DFT results

| Compound | System | Method | Shortest N_ads–La_surf bond distance [Å] | Shortest Si_ads–O_surf bond distance [Å] | Largest change in Si–H bond distance upon adsorption [Å] | Largest change in Si–N bond distance upon adsorption [Å] | Largest change in C–N bond distance upon adsorption [Å] |
|---|---|---|---|---|---|---|---|
| SiH2(NEt2)2 adsorbed on bare hexagonal La2O3(0001) | not dissociated, surface concentration 0.62E14 cm-2 | r2SCAN+rVV10 | 2.90 | 1.69 | 0.108 | 0.080 | 0.016 |